## Ir₄Zn₄Cr (Cm)
DFT-LDA results
remark: doubtful: it includes the strain energy of another functional's geometry
enthalpy of mixing ΔH_mix from the I4/mmm end members CrIr₈ and CrZn₈: -98.50 meV/atom